When Ge on In's site in ZnInGaO4 in R3m (with the pure elements as reservoirs) is calculated with HSE06 hybrid DFT (remark: not checked against measurements), the defect formation energy at mid-gap is -0.53 eV, the energetically most favorable charge state, Fermi level halfway between VBM and CBM is 1 e and the energy of formation for net charge +1 with the electron chemical potential at the VBM is -2.05 eV. We ran r2SCAN meta-GGA on Hf on Ru's site at the coherent twin boundary on (111) in Ru in Fm-3m (remark: not checked against measurements) and found that its segregation energy at the site closest to the fault plane (negative = bound) is 0.254 eV and its segregation energy at the lowest-energy site near the fault (negative = bound) is -0.093 eV. We ran transition-state theory on HSE06-D3(BJ)//r²SCAN+rVV10 with a ωB97M-V cluster correction on the etch step (*O)2SiF2 + Cl2(g) → (*O)SiClF2 + *OCl (Cl2 breaking the Si-O back bond; once the site has reacted with 1 HF) on amorphous SiO2 with 1.4 free OH per nm² (at the Si that starts bonded to F at 1.58, F at 1.58, O at 1.59 and O at 1.60 Å, whose 1.59 Å bond breaks, 1.45 nm² cell) (remark: r2SCAN+rVV10 missed its lab check on barriers; a lower path may exist; one patch of a glass that a learned potential made; one site of one small amorphous model; the surface is metastable, as it has a lower form) and found that its log₁₀[r(1 Torr, 25 °C)/s⁻¹] for reaction from the gas phase (r per free site) is -53.6, its log₁₀[r(1 Torr, 250 °C)/s⁻¹] for reaction from the gas phase (r per free site) is -29.7, its log₁₀[r(1 Torr, 600 °C)/s⁻¹] for reaction from the gas phase (r per free site) is -16.9, its common logarithm of the rate coefficient in s⁻¹ for crossing the barrier from the adsorbed state at 25 °C is -49.8, its common logarithm of the rate coefficient in s⁻¹ for crossing the barrier from the adsorbed state at 250 °C is -23.5 and its common logarithm of the rate coefficient in s⁻¹ for crossing the barrier from the adsorbed state at 600 °C is -9.4. When a single Pt_Mo defect on a site 0.7 Å under the stepped (321) surface of Mo is calculated with rev-vdW-DF2 (remark: this method missed its lab check on pure metals), the E_sub (Pt replacing Mo, solid Pt and Mo as references) is -0.70 eV and the E_seg (vs. equivalent site 4.0 Å deep, negative when this site is preferred) is -0.97 eV.